First-principles data

Crystal & Space group & Functional & Calculated band gap [eV] \\
\hline
AgLa$_2$ & #123 & GGA-PBEsol & 0.00 \\